{"formula": "GaRu₃NiY₄", "sg": "Cm", "xc": "HSEsol", "calculated band-gap energy [eV]": 0.00}
{"formula": "Al₅RhRu₄", "sg": "P4/mmm", "case": "(1 1 0) slab, 8.4 Å film", "xc": "PET-OMAD-S (machine-learned potential)", "E_surf [J/m2]": 2.32}
{"formula": "Zr₂HfSe₃Te₃", "case": "point defect As_Te (site 3 of 3) in a sheet, 1 in 9", "xc": "r2SCAN", "near-Fermi-level density of states (DOS, window half-width ≈ 0.4 eV) [states/eV per atom]": 0.139}
{"formula": "Zn₃AuCa", "sg": "Cmcm", "case": "(1 1 0) slab, 5.1 Å film", "xc": "HSE06", "remark": "doubtful", "vacuum work function [eV]": 3.64}